DFT results

a 6-atom Ir cluster on α-cristobalite SiO2(101) with 4.9 single silanols per nm², lowest form found, unreacted with the surface by HSE06+D3(BJ)//r2SCAN+rVV10 (remark: the same calculation in r2SCAN+rVV10 missed its lab check; may include a change of the surface itself; rests on an intact structure that is metastable against reacting with the surface) => energy gain per atom on clustering of isolated adatoms (positive if clustering is favorable) 2.71 eV, binding energy per atom relative to free atoms (positive = bound) 3.80 eV, E_4 + E_2 − EN (adsorbed clusters, N the total number of atoms) 4.17 eV
Ta_2 cluster on a 1T-HfS₂ monolayer, lowest-energy structure found, unreacted with the surface by DFT-PBEsol (remark: the same calculation in r2SCAN+rVV10 missed its lab check; rests on an intact structure that is metastable against reacting with the surface) => energy gain per atom on clustering of isolated adatoms (positive if clustering is favorable) -0.53 eV, energy required to detach a single atom from the cluster onto the bare surface as an isolated adatom -1.07 eV, energy per metal atom referenced to the bulk phase of the metal 3.12 eV, binding energy per atom relative to free atoms (positive = bound) 5.81 eV
cluster of 3 W atoms on TiN(111) where the next N layer is replaced in full by F, lowest-energy structure found, unreacted with the surface by RPBE (remark: the same calculation in r2SCAN+rVV10 missed its lab check; rests on an intact structure that is metastable against reacting with the surface; a cluster changed between flat and heaped in this method; an idealized termination) => energy gain per atom on clustering of isolated adatoms (positive if clustering is favorable) 3.10 eV, energy required to detach a single atom from the cluster onto the bare surface as an isolated adatom 4.89 eV, energy per metal atom referenced to the bulk phase of the metal 4.52 eV, binding energy per atom relative to free atoms (positive = bound) 3.13 eV
Ir cluster with 2 atoms on Ir(111), lowest-energy structure found, unreacted with the surface by r2SCAN+rVV10 (remark: this method missed its lab check) => energy gain per atom on clustering of isolated adatoms (positive if clustering is favorable) 0.38 eV, energy required to detach a single atom from the cluster onto the bare surface as an isolated adatom 0.76 eV, energy per metal atom referenced to the bulk phase of the metal 1.78 eV, binding energy per atom relative to free atoms (positive = bound) 5.80 eV
Ti_5 on Si(111) terminated with 1 ML CH₃, counted as one CH₃ per top Si atom, lowest-energy structure found, unreacted with the surface by rev-vdW-DF2 (remark: the same calculation in r2SCAN+rVV10 missed its lab check; an atom lies within the surface; may include a change of the surface itself; includes the cost of raising sunken adatoms to the surface; rests on an intact structure that is metastable against reacting with the surface) => energy gain per atom on clustering of isolated adatoms (positive if clustering is favorable) 0.53 eV, energy required to detach a single atom from the cluster onto the bare surface as an isolated adatom 1.80 eV
a 3-atom Rh cluster on Cu(100), lowest form found, unreacted with the surface by RPBE (remark: the same calculation in r2SCAN+rVV10 missed its lab check) => energy gain per atom on clustering of isolated adatoms (positive if clustering is favorable) 0.42 eV, energy required to detach a single atom from the cluster onto the bare surface as an isolated adatom 0.73 eV, energy per metal atom referenced to the bulk phase of the metal 1.02 eV, binding energy per atom relative to free atoms (positive = bound) 3.96 eV
cluster of 2 Rh atoms on the bare TiC(100) surface, lowest-energy structure found, unreacted with the surface by r2SCAN+rVV10 (remark: this method missed its lab check) => energy gain per atom on clustering of isolated adatoms (positive if clustering is favorable) 0.39 eV, energy required to detach a single atom from the cluster onto the bare surface as an isolated adatom 0.77 eV, energy per metal atom referenced to the bulk phase of the metal 1.24 eV, binding energy per atom relative to free atoms (positive = bound) 4.54 eV
cluster of 5 W atoms on the bare monoclinic HfO₂(-111) surface, lowest-energy structure found, unreacted with the surface by rev-vdW-DF2 (remark: the same calculation in r2SCAN+rVV10 missed its lab check; rests on an intact structure that is metastable against reacting with the surface) => energy gain per atom on clustering of isolated adatoms (positive if clustering is favorable) 3.27 eV, energy required to detach a single atom from the cluster onto the bare surface as an isolated adatom 4.24 eV, energy per metal atom referenced to the bulk phase of the metal 2.83 eV, binding energy per atom relative to free atoms (positive = bound) 5.90 eV, E_3 + E_2 − EN (adsorbed clusters, N the total number of atoms) 5.02 eV